Simulation summary

HSE06//r²SCAN+rVV10 run on Si(111), with one H on each top Si atom, after adsorbing 3.5 H per nm², removal of one surface atom as SiH4(g), 1.15 nm² cell (remark: not checked against measurements; a rebuilt layer, which a real surface needn't reach; an upper bound) finished: lowest-energy removal cost among the sites examined, any ligands taken off the surface = 1.27 eV